Calculated properties

r²SCAN+D3(BJ) run on NbPtS2Se2 (space group Cm) finished: calculated band gap = 0.00 eV
r²SCAN run on antifluorite magnesium silicide, Re(Mg), 1 of 32 replaced finished: a-axis lattice constant = 6.305 Å, ⟨dNN⟩ (dopant site, 4-fold coordination) = 2.525 Å, per-atom volume change ΔV/V0 = -1.575 %
PBEsol run on Ni₅Fe₃ (space group Cmmm, orthorhombic), Mo(Fe) (next to 4 Fe and 8 Ni), 1 of 12 replaced (remark: doubtful) finished: substitution energy = 0.49 eV
PBEsol run on Na2SnF6 (space group P-31m), neutral F vacancy, 27-atom cell finished: total spin moment ms of the cell = 1 μB, largest atomic spin magnetic moment = 0.153 μB
AM05 run on ZnCa₃Sr (space group Cm, monoclinic) (remark: doubtful: it includes the strain energy of another functional's geometry) finished: ΔEf = 0.01 eV/atom
HSE06 run on (11-20)-oriented Cd₂Gd surface (space group P6/mmm, hexagonal), film 4.9 angstroms in thickness finished: calculated band gap = 0.00 eV
r²SCAN+SOC run on (11-20)-oriented SnGaBaH surface (space group P3m1, trigonal), film 11.3 angstroms in thickness finished: EA = 3.27 eV
optB86b-vdW run on AgNb3O8 (space group Cm) (remark: doubtful: it includes the strain energy of another functional's geometry) finished: ΔEf = -2.47 eV/atom
r²SCAN+SOC run on Zn₈S₄Se₃Te (space group Pmm2, orthorhombic), Se(S)⁰ (site 2 of 2), 32 atoms per supercell, pure elements as reference (remark: doubtful: it includes the strain energy of another functional's geometry) finished: E_f = 0.20 eV
r²SCAN-L run on Cr₅P₄ (space group I4/m, tetragonal) finished: mean density of states in a window of roughly ±0.4 eV centred on EF = 0.594 states/eV per atom
PET-MAD-S 1.6 (machine-learned potential) run on Zr₄CN₃ (space group P-3m1, trigonal) finished: ΔEf = -1.70 eV/atom
HSE06 run on TlHgYMg (space group F-43m, cubic) (remark: doubtful: it includes the strain energy of another functional's geometry) finished: ΔEf = -0.44 eV/atom
HSE06 run on boron monoselenide, Si(B) in a sheet, 1 of 32 replaced (remark: doubtful) finished: VBM depth below vacuum = 3.15 eV
PET-OMAD-S (machine-learned potential) run on strontium arsenide (space group P-3m1, trigonal) finished: average volume per atom = 31.5 Å3/atom
rev-vdW-DF2 run on Zr2SnPtSe8 (space group P3m1), neutral Pt-on-Zr antisite (site 1 of 2), 36-atom cell, from the pure elements (remark: doubtful: it includes the strain energy of another functional's geometry) finished: E_f = 3.84 eV
HISS run on Hf4ZrC2N3 (space group I4mm), (110) surface, 4.6 Å film (remark: doubtful) finished: vacuum work function = 2.90 eV
rev-vdW-DF2 run on Sc3Au2Ga4 (space group C2/m) (remark: doubtful: it includes the strain energy of another functional's geometry) finished: ΔEf = -0.70 eV/atom
r²SCAN run on lithium strontium orthosilicate (space group I-42m, tetragonal), V(Sr)⁰, 32-atom supercell finished: total spin moment ms of the cell = 1.999 μB, largest atomic spin magnetic moment = 0.229 μB
HSEsol run on Ga₃PdPt₂Mg₃ (space group P-62m, hexagonal) finished: calculated band gap = 0.00 eV
HSE12s run on (10-10)-oriented In₃Pd₂PtY₃ surface (space group P-62m, hexagonal), film 19.7 angstroms in thickness (remark: doubtful) finished: mean density of states in a window of roughly ±0.2 eV centred on EF = 0.587 states/eV per atom
EAM (force field) run on (1 1 0)-oriented AlCuAgTi surface (space group P4mm, tetragonal), film 4.0 angstroms in thickness finished: surface energy γ = 1.27 J/m^2
PBEsol run on Pt₂YMg (space group P4/mmm, tetragonal) (remark: without LO-TO splitting) finished: highest phonon wavenumber at q = 0 (without LO–TO splitting) = 330 1/cm
r²SCAN+SOC run on gold, Ir(Au), 1 of 27 replaced (remark: doubtful) finished: substitution energy = 1.12 eV
rev-vdW-DF2 run on Bi₂AlGa (space group R3m, rhombohedral) finished: mean density of states in a window of roughly ±0.2 eV centred on EF = 0.060 states/eV per atom